Ti occupying Ni sites at a symmetric tilt boundary in CsCl-type NiAl (Σ = 5, boundary plane (210), tilt axis [001]), 1.36 solute atoms per nm² / r²SCAN (remark: not checked against measurements) / energy of segregation from the same kind of site in bulk NiAl to the most stable site (negative if bound) -1.09 eV